Computed values

crystal; space group; system; method; remark; result
CaCr2Se4 (calcium chromium selenide); P2/m; -; r²SCAN and HSE06; -; static dielectric constant 12.9
NiAs-type IrSn; -; -; r2SCAN; -; "resistivity temperature coefficient α at 300 K 0.35 % per K; volume resistivity at 77 K 2.0 μΩ·cm; 8 nm wire resistivity at 300 K along the best of three axes 20 μΩ·cm; current-weighted average electron MFP ⟨ℓ⟩ at 300 K 12 nm; Drude scattering time τ at 300 K 12 fs; electronic thermal conductivity from the Wiedemann–Franz law at 300 K 75 W/(m K)"
MgCdSe2 (magnesium cadmium selenide); Pc; -; r²SCAN+rVV10; -; "ω_max 329 1/cm; maximum ωLO(Γ) 329 1/cm; arithmetic mean of the phonon frequencies 153 1/cm; Debye temperature from the mean lattice vibrational frequency 293 K; largest frequency gap in the phonon band structure 32 1/cm; phonon zero-point energy EZP 28.4 meV/atom"
PbFeO(BO3); Pnma; at 600 K; r²SCAN+U; -; "κ_lat (a axis) 1.2 W/(m K); LTC along the b-axis 2.1 W/(m K); lattice thermal conductivity along the c axis 1.6 W/(m K)"
Ba5SrS6 (barium strontium sulfide); C2/m; -; r²SCAN and r²SCAN+rVV10; -; static dielectric constant 12.4
Ga7BN8; Cm; at 300 K; r2SCAN; -; "lattice thermal conductivity (kL) 49 W/(m K); isotopically pure κph 52 W/(m K); phonon thermal conductivity for a grain size of 100 nm 18 W/(m K); lattice contribution to the thermal diffusivity 19 mm²/s; constant-volume heat capacity 2.64 MJ/(m³ K); mode-heat-capacity-weighted average anharmonic linewidth as a percentage of frequency 0.52"
strontium thiogallate; Cccm; at 600 K; r2SCAN; -; "50% thermal conductivity accumulation frequency 51 1/cm; 90% thermal conductivity accumulation frequency 158 1/cm"
ZrGeTe4; Cmc2_1; -; r²SCAN + SOC; The undoped crystal's own electrons and holes change the coefficient by 10 μV/K or more up to 10¹⁹ per cm³ at 600 K and up to 10¹⁹ at 900 K, and the second set's often at heavier doping and lower temperature too. Those values, of which some even have their sign reversed, hang on the gap, and on giving electrons and holes the same relaxation time. r2SCAN usually makes a gap too narrow. HSE06 gives these bands a gap of 0.62 eV; "intrinsic Seebeck coefficient at 300 K -40 μV K⁻¹; intrinsic Seebeck coefficient at 600 K -47 μV K⁻¹; intrinsic Seebeck coefficient at 900 K -27 μV K⁻¹"
Ba3TeS2; P-3m1; positive charge carriers (holes); r²SCAN + SOC; -; "maximum power factor divided by relaxation time at 300 K 3.6 ×10¹⁰ W/(m K² s); maximum power factor divided by relaxation time at 600 K 7.3 ×10¹⁰ W/(m K² s); maximum power factor divided by relaxation time at 900 K 16 ×10¹⁰ W/(m K² s)"
silver orthosilicate; P4_2/n; at 300 K; r2SCAN; -; "50% thermal conductivity accumulation frequency at 100 nm grain size 51 1/cm; 90% thermal conductivity accumulation frequency at 100 nm grain size 265 1/cm"
Na3LiP2O7; C222_1; n-type carriers; HSE06 + SOC; -; "S (600 K, doping 1e+18 cm⁻³) -498 μV K⁻¹; S (600 K, doping 1e+19 cm⁻³) -302 μV K⁻¹; S (600 K, doping 1e+20 cm⁻³) -127 μV K⁻¹"
YSc2N3 (yttrium scandium nitride); P-3m1; -; r2SCAN; -; "pressure coefficient of the highest-frequency mode 3.6 cm-1/GPa; Grüneisen parameter of the highest-frequency mode 1.10; min. Grüneisen γ (modes ≥ 50 cm-1) 1.03; B 194 GPa"
MgNi4O8 (magnesium nickel oxide); R-3m; -; r²SCAN+U; -; "percent change in lattice parameter a per 1% change in volume 0.18; relative change in cell parameter c (%) for a relative volume change of 1% 0.65"
Y5Ir3 intermetallic; P4/ncc; -; r2SCAN; -; "r.m.s. amplitude of thermal vibration of Y along the c-axis at T = 298 K 0.091 Å; r.m.s. amplitude of thermal vibration of Y transverse to the c-axis at T = 298 K 0.093 Å; r.m.s. amplitude of thermal vibration of Ir along the c-axis at T = 298 K 0.094 Å; r.m.s. amplitude of thermal vibration of Ir transverse to the c-axis at T = 298 K 0.093 Å"
In3PS3; Pmn21; -; r²SCAN+rVV10 and r²SCAN; signs depend on the cell's orientation; "piezoelectric tensor component e15 -0.13 C/m2; piezoelectric tensor component e24 -0.36 C/m2; piezoelectric tensor component e31 0.14 C/m2; piezoelectric tensor component e32 -0.14 C/m2; piezoelectric tensor component e33 0.04 C/m2"
SrCu2F8 (strontium copper fluoride); C2/m; -; HSE06; -; "ε_inf 2.44; real part of the refractive index 1.56; optical birefringence 0.255; optical reflectivity at photon energies below Eg 0.048; electronic dipole polarizability 11.7 Å³ per formula unit"